DFT results

TiMg6O8 (Fm-3m), substitutional aluminum on the magnesium site (AlMg), in the growth that favours it most by r2SCAN with HSE06 band edges => defect formation energy of the +1 charge state for E_F at the valence band edge -3.29 eV, defect formation energy of the 0 charge state for E_F at the valence band edge 1.37 eV
antifluorite Na2S (Fm-3m), Cl on S's site, in the growth that favours it most by r2SCAN with HSE06 band edges => defect formation energy of the +1 charge state for E_F at the valence band edge -2.38 eV, defect formation energy of the 0 charge state for E_F at the valence band edge 1.04 eV